Calculated properties

compound, symmetry, method, remark, result
Cd₃MgS₃Se, "Pm, no. 6", MS1, -, electron effective mass 0.18 m_e
Ru₂LaSiGeN, "I4mm, no. 107", DFT (LDA), doubtful: it includes the strain energy of another functional's geometry, energy of mixing from LaRu2Si2N and LaRu2Ge2N in the I4/mmm structure -0.805 meV/atom